Simulation summary

compound & symmetry & case & method & remark & result \\
\hline
gas-phase reaction Al(CH3CH(CH3)O)Cl2 → Al(CH3CH(CH3)O)Cl + Cl & - & - & a collision-limit estimate on r²SCAN-D4//PBE0-D3(BJ) with Lindemann falloff & not checked against measurements & log10 of an upper bound on the rate constant in s⁻¹ at 300 °C, in 100 Pa of N2 -26.8 \\
a-InGaO (In:Ga = 1:2) & - & O atom (bonded to 3 Ga; 3.21 Å from the defect) at interstitial H (charge +1; as a hydroxyl; nearest metals Ga at 2.4 Å, Ga at 2.4 Å, Ga at 2.7 Å, Ga at 2.8 Å and Ga at 3.0 Å) & r2SCAN & not checked against measurements; a learned potential made the glass; includes a lasting rearrangement of the glass; without the cell's charged background, about 0.2 eV higher per unit of positive charge; with the core hole its sign may differ & ΔE_B(O 1s, initial state) with respect to the pristine-film O average 0.30 eV; change in the atom's initial-state O 1s binding energy on introducing the defect 0.05 eV \\
bare W(110) & - & surface W atom (bonded to 10 W, and to N of the adsorbate; level with the adsorbate-free surface's top heavy atom) beside reacted NF3 (split into N (on W) and 3 × F (on W)), coverage 0.88 per nm² & r²SCAN+rVV10 & other products may be lower & smallest bond length d(W–W) 2.63 angstrom; longest W–W bond length 3.23 angstrom; W–N(ads) bond length 1.96 angstrom \\
H-covered Ge(110) & - & reaction SnCl4(g) + H* → SnCl3* + HCl(g) (exchange with a surface group; the two bonds swap partners) at a surface Ge atom, 1.36 nm² cell & transition-state theory on RPBE//r²SCAN+rVV10 & not checked against measurements & decadic logarithm of the rate per available site in 1/s, from the gas phase over the barrier, at 1 Torr and 300 °C -16.2; decadic logarithm of the rate per available site in 1/s, from the gas phase over the barrier, at 1 Torr and 400 °C -13.4; decadic logarithm of the rate per available site in 1/s, from the gas phase over the barrier, at 1 Torr and 500 °C -11.4 \\
diffusion of the Sc vacancy along the coincidence interface of Al3Sc(111) with two sheets of graphene & - & matched at 3:16 surface cells, rotated by 30°, graphene strained by 1.8% and 1.8% & RPBE+D4 & the same calculation in r2SCAN missed its lab check; an idealized interface & migration barrier E_m, [10-1] direction 1.53 eV; migration barrier E_m, [-12-1] direction 1.53 eV; lowest-direction migration energy relative to bulk -2.05 eV; migration barrier in the easiest direction minus the bulk's, plus the segregation energy -2.05 eV \\
Sn-substituted ZrO2 (monoclinic, P21/c) with a Sn cation fraction of 6.25% & - & stress-free, one quasi-random Zr30Sn2O64 cell & r²SCAN+rVV10 & - & Sn effective coordination number 6.5; average bond length of Sn 2.113 angstrom; Zr effective coordination number 6.7; average bond length of Zr 2.142 angstrom; O effective coordination number 3.4; average bond length of O 2.141 angstrom \\
C2H4/CoSi(100) adsorption system (Co/Si-terminated, precovered with 15.4 Si atoms nm⁻²) & - & 1.17 nm² cell & r²SCAN+rVV10//rev-vdW-DF2 & the same calculation in rev-vdW-DF2 missed its lab check on clean surfaces; the surface itself rearranges; the slab's lower magnetic state isn't used & ΔE_ads (negative for stable adsorption) -1.96 eV; change in adsorption energy relative to the clean surface (positive = weaker binding) -0.49 eV \\
the gas-phase dissociative ionization e⁻ + TiF2(OH)2 → TiF(OH)2 + F⁺ + 2 e⁻ & - & - & r²SCAN-D4//ωB97X-D3(BJ) & not checked against measurements & E_th (thermochemical, 0 K) 23.56 eV \\
monoclinic ordered Ga0.125Al0.875N & Cm, No. 8 & hafnium-for-gallium substitution, an ordered alloy, in the growth that favours it most, with chemical potentials relative to the elements of -2.63 eV for Hf and 0 eV for Ga & r²SCAN with HSE06 band edges & not checked against measurements & defect formation energy ΔH_D,q (q = +1, E_F = E_V) -1.46 eV; defect formation energy ΔH_D,q (q = -1, E_F = E_V) 8.87 eV; defect formation energy ΔH_D,q (q = -2, E_F = E_V) 14.56 eV; defect formation energy at mid-gap 1.16 eV \\
a-InGaZnO4 at a low density of 5.24 g/cm³ & - & Ga atom (bonded to 4 O; 3.21 Å from the defect) at interstitial H (charge +1; as a hydroxyl; nearest metals Zn at 2.5 Å, In at 2.7 Å, Ga at 3.2 Å, Ga at 3.4 Å and Zn at 3.5 Å) & r2SCAN & such values missed their lab check; a learned potential made the glass & ⁷¹Ga quadrupolar coupling constant C_Q -12.2 MHz; EFG asymmetry parameter η 0.80 \\
hydrolytic Si–N scission by the acid H3O⁺(aq) in a Si(NHSiH3)(NH2)2-NHSiH3 cluster representing silicon nitride & - & 3 further explicit waters, etchant at 1 mol/L, associative path & LC-ωPBE-D3(BJ)/SMD//B3LYP-D4 & this method missed its lab check & relative Gibbs energy of the pre-reactive complex (25 °C, separated reactants as zero) -13.3 kJ mol⁻¹; ΔG‡(TS1) vs. separated reactants (Si–O formation, 25 °C) 1.7 kJ mol⁻¹; Gibbs free energy of the first intermediate (adduct) relative to the separated reactants at 25 °C -14.8 kJ mol⁻¹; Gibbs free energy change from the isolated reactants to the second transition state (involving 3 H transfers) at 25 °C -0.7 kJ mol⁻¹; relative free energy at 25 °C of the adduct formed as the second intermediate, with the sum of the isolated reactants set to zero -63.4 kJ mol⁻¹; Gibbs energy ΔG at 25 °C of the third intermediate (an adduct) referenced to infinitely separated reactants 3.8 kJ mol⁻¹ \\
tetragonal (P4mm) PbTiO3(001) sandwiched between SrO-terminated SrRuO3(001) electrodes under short-circuit conditions & - & 13 cation planes thick, ending in TiO2, cubic perovskite SrRuO3 strained to fit the film, abrupt single-domain model, polarity named as it started & LDA on r²SCAN+rVV10 geometries & the same calculation in HSE06 missed its lab check; the film lost most of its polarization as it relaxed; sensitive to spin; a band edge may be pinned at the Fermi level & conduction-band offset from the electrode Fermi level (P away from the interface) 0.71 eV; φ_Bn at the interface where P points from the film into the electrode 0.23 eV; hole Schottky barrier height with polarization pointing away from the interface 0.75 eV; Schottky barrier for holes Φ_Bp (P toward the contact) 1.23 eV \\
heavily carbon-doped InP (F-43m, 1.2×10²¹ dopant atoms/cm³ on 6.25% of the phosphorus sites) & - & periodic array of neutral dopants, at the undoped r2SCAN+rVV10 lattice, no spin-orbit coupling & TASK on r²SCAN geometries & the same calculation in HSE06 missed its lab check & optical band gap widening of the undoped host with the same number of holes in the rigid-band model 0.502 eV; optical effective mass of the undoped host at the same hole concentration in the rigid-band approximation 0.520 mₑ; unscreened intraband plasma energy ħω_p of the dopant-free host with the Fermi level rigidly shifted to the same hole density 1.80 eV \\
gas-phase dissociation IrCp(C2H4)(CO)⁺ → IrCp(CO) + C2H4⁺ & - & - & ωB97M-V//ωB97X-D3(BJ) & not checked against measurements; a ground state's spin is unsure & dissociation energy at 0 K 5.66 eV \\
monoclinic HfO2 & P21/c & B on Hf's site, net spin 2 μB at charge +1 and 1 μB at charge 0 & HSE06 & it has rearranged away from the named sites; the same atoms are lower as another defect; the host also self-traps holes; such energies were too low in their lab check & Franck-Condon photoionization energy for hole release from charge +1 1.77 eV \\
amorphous In-Ga-Zn oxide (In:Ga:Zn = 3:1:2) & - & O atom (bonded to 3 In and 1 Zn at 1.99 to 2.24 Å), defect-free, quenched sample 4 & LAK on r²SCAN geometries & such values missed their lab check; a learned potential made the glass & ¹⁷O NMR quadrupolar coupling parameter C_Q 2.57 MHz \\